DFT results

With r2SCAN, we obtain for TbFeSi2 (P21/m) a bulk modulus of 105 GPa.

Calculations on Mg5CdS6 (P31m) with r2SCAN yield a bulk modulus of 60 GPa.

With r2SCAN+rVV10, we obtain for Cs3TeF (Pm-3m) a bulk modulus of 20 GPa.

Calculations on Sc2Hf3BN4 (C2/m) with r2SCAN yield a bulk modulus of 227 GPa.